Simulation summary

Task: estimate the rev-vdW-DF2 result for the (110) facet of tetragonal Mg3RhCu2 [P4/mmm] (11.1 Å thick film).
Answer: calculated VBM–CBM gap 0.0 eV